DFT results

| Formula | Symmetry | Case | Theory | Remark | Result |
|---|---|---|---|---|---|
| Pb3HfTi2O9 | Pmm2 | - | SCAN | doubtful | hole effective mass mh* harmonically averaged over directions 0.527 m₀ |
| Pb2HfZrO6 | P4/mmm | - | GGA-PBE | doubtful | hole effective mass mh* harmonically averaged over directions 0.453 m₀ |
| HO₂Y | Pnma | - | GGA-PBEsol | - | hole effective mass mh* harmonically averaged over directions 2.919 m₀ |
| Al3InN4 | Cm | -0.75% uniaxial strain along [010] | mBJ | doubtful | hole effective mass mh* harmonically averaged over directions 1.234 m₀ |
| Mg3SSeTe | P3m1 | at 2 GPa | WC | - | hole effective mass mh* harmonically averaged over directions 0.453 m₀ |
| Zn3HgS3Se | Pm | - | GGA-PBE | - | hole effective mass mh* harmonically averaged over directions 0.297 m₀ |
| HgBr | I4/mmm | -1.6% uniaxial strain along [100] | r²SCAN+D3(BJ) | - | hole effective mass mh* harmonically averaged over directions 0.715 m₀; E_strained − E_unstrained 0.041 meV atom⁻¹; σ (uniaxial, tension positive) -0.021 GPa |
| Al₂As₃In | P3m1 | - | GGA-PBEsol | - | hole effective mass mh* harmonically averaged over directions 0.157 m₀; shear modulus (VRH average) 34.34 GPa; Hill-averaged Young's modulus 87.78 GPa; C11 118.1 GPa; C12 42.88 GPa |
| Cd₂Mg₃S₃Se₃Zn | Cm | +1.5% [010] uniaxial strain | GGA-PBE | - | hole effective mass mh* harmonically averaged over directions 0.414 m₀; E_strained − E_unstrained 0.842 meV atom⁻¹; σ (uniaxial, tension positive) 0.770 GPa |
| Ag₂NaPS₄ | I4̄2m | - | RPBE | - | hole effective mass mh* harmonically averaged over directions 0.650 m₀ |
| Al₂LuO₆Y | P3̄m1 | under biaxial strain of -2% in the (101̄0) plane | GGA-PBEsol | - | hole effective mass mh* harmonically averaged over directions 1.203 m₀; E_strained − E_unstrained 8.875 meV atom⁻¹; mean biaxial stress (tension positive) -6.039 GPa |
| ordered LiTa₀.₅Nb₀.₅O₃ | Fm3̄m | - | GGA-PBE | doubtful | hole effective mass mh* harmonically averaged over directions 1.657 m₀ |
| Al₂O₆SrTi | R32 | - | GGA-PBEsol | - | hole effective mass mh* harmonically averaged over directions 1.341 m₀ |
| Cd₅Te₆Zn | P3m1 | under biaxial strain of +2.25% in the (112̄0) plane | LDA | - | hole effective mass mh* harmonically averaged over directions 0.132 m₀; mean biaxial stress (tension positive) 1.658 GPa |
| monoclinic HNaO | - | under biaxial strain of +0.75% in the (010) plane | PW91 | doubtful | hole effective mass mh* harmonically averaged over directions 1.381 m₀ |
| CaCl₅Cr | C2/c | constrained to the CaTiCl₅ lattice | GGA-PBEsol | doubtful | hole effective mass mh* harmonically averaged over directions 3.303 m₀ |